## CuAu-type InGaAs2, Sn-for-In substitution neighboring a Zn-for-Ga substitution, q = 0, mostly random alloy modeled by alternating In/Ga (001) layers
DFT (r2SCAN) results
remark: such values missed their lab check; one k-point can split like atoms by about 0.3 eV
initial-state As 3d binding-energy shift from the perfect crystal (one atom 1.5 Å from the defect's centre): 0.09 eV
initial-state As 3d binding-energy shift from the perfect crystal (one atom 3.2 Å from the defect's centre): -0.29 eV
initial-state As 3d binding-energy shift from the perfect crystal (one atom 3.3 Å from the defect's centre, the lower in value of 2 sorts there): -0.30 eV
initial-state As 3d binding-energy shift from the perfect crystal (one atom 3.3 Å from the defect's centre, the higher in value of 2 sorts there): 0.34 eV
initial-state As 3d binding-energy shift from the perfect crystal (one atom 3.4 Å from the defect's centre): 0.35 eV
initial-state As 3d binding-energy shift from the perfect crystal (one atom 4.3 Å from the defect's centre): -0.30 eV